When an O atom (bonded to 1 Ga and 2 Zn; 3.48 Å from the defect) at interstitial H (charge -1; as a hydroxyl; nearest metals Ga at 2.4 Å, Zn at 2.5 Å, Ga at 2.5 Å, Zn at 2.7 Å and Zn at 2.8 Å) in InGaZnO4 (amorphous, quench rate = 3 K/ps) is calculated with r2SCAN (remark: such values missed their lab check; a learned potential made the glass; it may ionize in a larger cell; metals trap two of the electrons, and in HSE06 such forms are almost never as stable as charge +1; includes a lasting rearrangement of the glass), the ¹⁷O quadrupole coupling C_Q (eQV_zz/h) is 4.02 MHz and the EFG asymmetry parameter η is 0.68.